formula	space group	case	theory	result
yttrium scandate	#140	-	HSE	theoretical direct gap E_g,dir 4.576 eV
Ta₅ZrC₆	#164	[112̄0] axis strained by +2%, remaining dimensions unchanged	PET-OMat-S (machine-learned potential)	strain energy per atom 7.149 meV/atom; tension-positive uniaxial stress 9.789 GPa